{"compound": "Ge(100)-2×1 surface saturated with H–Ge–Ge–OH dimers, all oriented the same way within a row", "system": "C atom (in C6H18HfN3; bonded to 3 H and N; one of 6 alike) of the adsorbed product of the step O-H* + Hf(NMe2)4 → O-Hf(NMe2)3* + HNMe2, coverage 0.78 per nm²", "method": "PBEsol ΔSCF on r2SCAN+rVV10 geometries", "remark": "not checked against measurements; the product may have lower forms", "C 1s core-level shift with respect to C bound to 3 H and N in gas-phase Hf(NMe2)4 [eV]": -0.75}
{"compound": "clean Mo(110) surface", "system": "tetrakis(dimethylamido)hafnium adsorbed on a full inhibitor layer of ethanol (bound by EtOH → C2H5O* + ½ H2; 5.9 per nm²), 1.54 nm² cell", "method": "transition-state theory on r2SCAN+rVV10", "remark": "not checked against measurements; with estimated vibrations", "log10 k_des (k_des in s⁻¹) for desorption of the intact molecule at 150 °C": 12.9}
{"compound": "bare Cu(111) vs. methylated a-SiO2 as a SiOCH model (2.8 nm⁻² Si-CH3, 1.4 nm⁻² OH)", "system": "initial uptake of bis(cyclopentadienyl)cobalt after the inhibitor acetylacetone (enol) (100 Pa; a full layer wherever it stays), precursor at 10 Pa", "method": "transition-state theory on optB88-vdW//r2SCAN+rVV10 (no better than guessing on published processes)", "remark": "r2SCAN+rVV10 missed its lab check on sticking probabilities; first steps on ideal surfaces, not a film's selectivity; one patch of a glass that a learned potential made; the slab may have a lower form; this approach missed its lab check on selectivity; uptake on Cu(111) is rough", "log10 of the uptake rate ratio of Cu(111) to SiOCH at 150 °C": 6.9, "log10 of the uptake rate ratio of Cu(111) to SiOCH at 250 °C": 4.5, "log10 of the uptake rate ratio of Cu(111) to SiOCH at 350 °C": 3.0}
{"compound": "gaseous SnMe3(OMe)", "system": "name: methoxotrimethyltin", "method": "binary-encounter-Bethe (BEB) theory on Hartree-Fock orbitals with an ωB97M-V threshold", "remark": "not checked against measurements", "total electron ionization cross section at 70 eV [Å²]": 16.9, "total electron ionization cross section at 100 eV [Å²]": 16.4, "total electron ionization cross section at 200 eV [Å²]": 13.0, "total electron ionization cross section at 500 eV [Å²]": 7.56, "total electron ionization cross section at 1000 eV [Å²]": 4.57}
{"compound": "fragmentation of surface-bound Mo(NH3)(PF3) into surface-bound Mo(PF3) and NH3 on the (001) face of beta-Mo2N terminated by molybdenum and nitrogen", "method": "RPBE//rev-vdW-DF2", "activation barrier relative to the adsorbed reactant [eV]": 0.42}
{"compound": "methylated amorphous SiO2 (a model of SiOCH), with 2.8 Si-CH3 and 1.4 OH per nm²", "system": "reaction [C4H9O3P]H* + MoCl5 → [C4H9O3P]MoCl4* + HCl at a full inhibitor layer of butylphosphonic acid (bound by BuPO3H2 + OH* → PC4H10O3* + H2O; 0.7 per nm²), 1.45 nm² cell, gas at 10 Pa", "method": "transition-state theory on optB88-vdW//r2SCAN+rVV10", "remark": "not checked against measurements; one patch of a glass that a learned potential made; the slab may have a lower form; with estimated vibrations", "Arrhenius activation energy at 400 °C, relative to the adsorbed state [eV]": 0.83, "log10(k/s⁻¹) from the adsorbed state at 400 °C": 7.0, "log10 of the reaction probability at 400 °C": -0.8}
{"compound": "Ga dangling bond (two As and one O neighbours) near the interface of Al2O3 on Ga-terminated GaAs(001)", "system": "0.5 Å into the GaAs from interface 2, the lower cation-terminated (001) face of GaAs against Al2O3, total charge 0, reaction: Ga• + NH3 → Ga-NH2 + H", "method": "LC-ωPBE", "remark": "one path at one site in one model; the released atom ends up bonded, not free; not checked against measurements", "reverse reaction barrier [eV]": 0.66}
{"compound": "the aqueous cleavage of the Si-O bond of Si(NH2)(OH)2-OSiH3 (a cluster model of silicon oxynitride) by water (helped by H3PO4)", "system": "3 further explicit waters, etchant at 1 mol/L, associative path", "method": "B3LYP-D4/C-PCM", "remark": "this method missed its lab check; probably overstates the barrier, as another protonated group would leave first", "Gibbs free energy increase at 25 °C between the two points that define the ωB97M-V barrier [kJ mol⁻¹]": 52.1}
{"compound": "hexagonal lanthanum(III) oxide", "system": "N_i defect, in the lowest form on its migration path", "method": "DFT-r2SCAN", "remark": "not checked against measurements", "relaxation volume of the defect with charge +3, electron chemical potential at the VBM [Å^3]": 18.4, "ΔV_rel (q = +3, EF = EC) [Å^3]": 19.3}
{"compound": "H2 on PF3-precovered Rh(111) (3.0 PF3/nm²)", "system": "1.01 nm² cell", "method": "r2SCAN+rVV10//rev-vdW-DF2", "remark": "the same calculation in rev-vdW-DF2 missed its lab check on clean surfaces; it may split as it lands; the slab's lower magnetic state isn't used", "adsorption energy, with more negative values meaning stronger binding [eV]": -0.65, "adsorption energy relative to that on the clean surface (positive = destabilized) [eV]": 0.00}
{"compound": "InGaZnO4 in the amorphous state", "system": "Ga atom (bonded to 5 O at 1.87 to 2.04 Å), defect-free, quenched sample 6", "method": "HSE06 on r2SCAN geometries", "remark": "such values missed their lab check; a learned potential made the glass", "C_Q (e²qQ/h) of ⁷¹Ga [MHz]": -7.4}
{"compound": "intralayer Te interstitial in free-standing monolayer 2H-MoTe2", "method": "dielectric-dependent range-separated hybrid r2SCAN", "remark": "the defect holds the carrier little better than the perfect sheet does; the same atoms are lower as another defect; an unsure charge correction; such values missed their lab check", "(-/2-) charge transition level above the VBM [eV]": 2.13, "(-/2-) charge transition level below the CBM [eV]": -0.23, "absolute (-1/-2) transition level (vacuum level = 0) [eV]": -3.27}
{"compound": "gaseous Zr(OEt)3⁺", "system": "singlet, cation of: triethoxozirconium", "method": "ωB97X-D3(BJ)", "Hirshfeld atomic charge of Zr [e]": 1.17, "Hirshfeld charge on each ethoxo ligand [e]": -0.06}
{"compound": "gaseous GaF2I", "system": "name: difluoroiodogallium", "method": "PBE0-D3(BJ)//ωB97X-D3(BJ)", "remark": "not checked against measurements; probably a little low, as the bonds to iodine come out too short", "vertical first electron affinity [eV]": 0.77, "vertical detachment energy (VDE) of the anion [eV]": 3.10}
{"compound": "transition state (TS) of SiCl(CH3)3(g) + Si(NH2)(OSiH3)3(g) → Si(CH3)3(NH2)(g) + SiCl(OSiH3)3(g)", "system": "singlet path, step 2 of 2; second reactant: a molecular model of an amino group on oxide; surface modeled: silicon oxynitride", "method": "ωB97X-D3(BJ)", "magnitude of the imaginary vibrational frequency [cm-1]": 95, "sum of Hirshfeld atomic charges Σq over the fragment from reactant 1 [e]": -0.01}
{"compound": "Si(100) 2×1 with both atoms of every dimer bearing one F", "system": "etch step F2(g) → F (on a further Si and a further Si) + F (on a further Si), with the surface's Si-Si parted (the first reaction of F2 near the Si-Si back bond of (*Si)SiF3; once the site has reacted with 2 F2; Ge in place of one of the site's Si neighbours), 1.18 nm² cell", "method": "r2SCAN+rVV10", "remark": "not checked against measurements", "energy of adsorption before the reaction step (negative if bound) [eV]": -0.16}